Calculated properties

With r2SCAN on HSE06 geometries, we obtain for the B_{Al}-Y_{Al} complex in 2H-AlN (charge +1, spin 1/2, about Cs symmetry, nucleus: N with 4 Al at 1.86 to 1.89 Å, 2.92 Å from the atom with the most spin, mean of 2 alike) (remark: in a test radical the isotropic part was over 25% off the all-electron value) an isotropic ¹⁴N hyperfine coupling a of 4.50 MHz and an axial ¹⁴N hyperfine coupling b (A∥ = a + 2b) of 2.95 MHz.
With r2SCAN on HSE06 geometries, we obtain for Be on Ga's site next to Be on Ga's site in wurtzite GaN in P63mc (charge -1, spin 1/2, about Cs symmetry, nucleus: N with 1 Be at 1.83 Å and 3 Ga at 1.93 Å, 2.76 Å from the atom with the most spin) (remark: in a test radical the isotropic part was over 25% off the all-electron value) an isotropic ¹⁴N hyperfine coupling a of 14.1 MHz and an axial ¹⁴N hyperfine coupling b (A∥ = a + 2b) of 3.60 MHz.